Computed values

MgHf4Co5 (P4/mmm) by MS0 -> electronic density of states near the Fermi level (within about 0.2 eV) 1.107 states/eV per atom
IrGe (Pnma), +5.4% shear strain between [100] and [001] by GGA-PBEsol -> electronic density of states near the Fermi level (within about 0.2 eV) 0.543 states/eV per atom, E_strained − E_unstrained 10.56 meV per atom, shear component of the stress tensor 3.988 GPa
NiAgCuAl (Pmmm) by LAK -> electronic density of states near the Fermi level (within about 0.2 eV) 0.410 states/eV per atom, mean carrier speed at the Fermi energy 6.082 10⁵ m/s
ZnTaNi2 (P4/mmm) by r²SCAN -> electronic density of states near the Fermi level (within about 0.2 eV) 0.570 states/eV per atom
ZnFe2Si (P4/mmm, no. 123), [001] axis strained by +4.5%, remaining dimensions unchanged by GGA-PBEsol -> electronic density of states near the Fermi level (within about 0.2 eV) 0.988 states/eV per atom, mean carrier speed at the Fermi energy 2.622 10⁵ m/s, spin polarisation near the Fermi level -61.27 %, maximum local spin moment 0.762 μB, E_MCA (positive: easy axis, negative: easy plane) 0.041 meV per atom, magnetocrystalline anisotropy energy density (positive for an easy axis) 0.580 MJ/m³
PdCu5Sn2 (Pmm2) by r²SCAN -> electronic density of states near the Fermi level (within about 0.2 eV) 0.294 states/eV per atom
Au2Sr (P6/mmm, no. 191), with the lattice vectors of BaAu2 by HSE -> electronic density of states near the Fermi level (within about 0.2 eV) 0.298 states/eV per atom, mean carrier speed at the Fermi energy 9.198 10⁵ m/s
IrTa4 (I4/m, no. 87) by r²SCAN -> electronic density of states near the Fermi level (within about 0.2 eV) 0.545 states/eV per atom